alpha-Hf2O(PO4)2 / HSE06, with r²SCAN's spin-orbit correction / calculated absorber energy bandgap (E_g) in the photodiode: 6.75 eV